Crystal	Symmetry	Case	Method	Result
(001) Hf2Ir surface	No. 139	film 15.6 angstroms in thickness	DFT (PBEsol)	density of states within about 0.2 eV of the Fermi level 0.815 states/eV per atom
MnHfF6	No. 148	Nb incorporated on the Hf sublattice (Nb_Hf), 1 in every 4 substituted	DFT (r2SCAN)	net spin moment of the cell 21 μB; largest spin moment on one atom 4.446 μB